Calculated properties

thermal ALD of Ir on Ir(111) from Ir(cod)Cp, then N2O, doses: 10 Pa for 2 s then 100 Pa for 10 s, with 5 s purges, cod: 1,5-cyclooctadiene
functional: a mean-field microkinetic model on r²SCAN+rVV10//rev-vdW-DF2 (worse than guessing on published processes)
remark: this model missed its lab check; the model has no sink for the precursor's carbon, so any that stays limits growth; no growth of Ir, with solid C favoured; that may be false, as this functional puts deposition too far uphill
net Ir GPC at 100 °C: 0.00 atoms/nm²
net Ir GPC at 200 °C: 0.00 atoms/nm²
net Ir GPC at 300 °C: 0.00 atoms/nm²
net Ir GPC at 400 °C: 0.00 atoms/nm²